## PdKH [Cmcm, orthorhombic]
r2SCAN+SOC results
calculated band gap: 1.05 eV